Compound; Space group; System; Method; Remark; Defect formation energy [eV]
S8 Sn1 Ti1 Zr2; No. 12; neutral antisite Sn on the S sublattice (next to 1 Sn and 2 Zr), relative to the pure elements, supercell of 24 atoms; PBE; -; 0.8
Ga1 In3 S1 Se3; No. 156; neutral antisite Se on the S sublattice, relative to the pure elements, supercell of 32 atoms; PBE+D3; doubtful: it includes the strain energy of another functional's geometry; 0.2